Calculated properties

amorphous InGaZnO4 of low density (5.53 g/cm³), O atom (bonded to 2 Ga and 1 Zn at 1.87 to 1.99 Å), defect-free, quenched sample 4 | r²SCAN (remark: such values missed their lab check; a learned potential made the glass) | ¹⁷O quadrupolar coupling constant C_Q: 3.73 MHz | asymmetry parameter η of the electric field gradient tensor: 0.69